V2GeO4F2 in Pnma, no. 62, -2% biaxial strain parallel to (100) | DFT-r2SCAN | largest spin moment on one atom: 1.519 μB | energy relative to the unstrained cell: 3.187 meV/atom
CoNiSi2 in Pmn21, no. 31, +3% biaxial strain parallel to (100) | GFN1-xTB (tight binding) | volume: 13 Å³/atom